DFT results

Formula  Space group  Theory  Lattice parameter a [Å]  b-axis length [Å]  Length of lattice vector c [Å]  Density [g/cc]  Average nearest-neighbor distance ⟨dNN⟩ [Å]
Al1 Ga1 Lu1 N3  No. 44  GGA-PBE  3.075  4.541  9.203  8.107  2.096